Calculated properties

## Ca<sub>3</sub>TaO<sub>6</sub> [R-3], point defect Ca<sub>Ta</sub><sup>0</sup> (site 2 of 2), 40-atom cell
DFT (PBEsol) results
density of electronic states g(E) within roughly 0.4 eV on either side of the Fermi level: 1.019 states/eV per atom

## HfVS<sub>2</sub>Se<sub>2</sub>, free-standing 2D crystal
r2SCAN meta-GGA results
remark: doubtful
electron work function: 6.01 eV

## Hf<sub>4</sub>O [Fdd2]
DFT (PBEsol) results
Debye characteristic temperature from elastic data: 303.0 K

## V<sub>2</sub>Cr<sub>2</sub>GaSe<sub>8</sub> [Imm2]
DFT (PBEsol) results
V/N: 19.4 Å3/atom

## TiPt<sub>8</sub> [I4/mmm]
AM05 results
density of electronic states g(E) within roughly 0.4 eV on either side of the Fermi level: 0.848 states/eV per atom

## Hg5SeTe4 [Cm]
SevenNet-0+D3(BJ) (machine-learned potential) results
lowest optical phonon frequency at Γ (imaginary shown as negative): 10.08 cm^-1

## Pb<sub>7</sub>S<sub>2</sub>Se<sub>2</sub>Te<sub>3</sub> [P-1]
AM05 results
remark: doubtful: it includes the strain energy of another functional's geometry
ΔE<sub>f</sub>: -0.49 eV atom⁻¹

## ScInMnSe<sub>3</sub> [Cmcm]
PBEsol+DMFT results
remark: not the ground state
maximum PM-phase persistent d-shell moment: 4.104 μ_B
largest equal-time local magnetic moment of any d shell: 4.185 μ_B

## YCuAs<sub>2</sub>(100) surface [I4/mmm], 9.6 Å film
HSE06 hybrid DFT results
calculated electronic band gap: 0.00 eV

## Al<sub>2</sub>GeS(110) surface [I-42d], 3.9 Å film
WC results
electron affinity (EA): 3.79 eV

## LiYMo<sub>3</sub>O<sub>8</sub> [P3m1]
DFT (PBEsol) results
density of electronic states g(E) within roughly 0.4 eV on either side of the Fermi level: 0.008 states/eV per atom

## HgBi<sub>2</sub>(0001) surface [P-3m1], 10.7 Å film
HSE06 hybrid DFT results
density of electronic states g(E) within roughly 0.2 eV on either side of the Fermi level: 0.832 states/eV per atom